Computed values

crystal & space group & functional & energy difference ΔE with respect to the I4mm phase [meV atom⁻¹] \\
\hline
Pb$_2$ZrTiO$_6$ & No. 99 & MACE-MPA-0+D3(BJ) (machine-learned potential) & -7.08 \\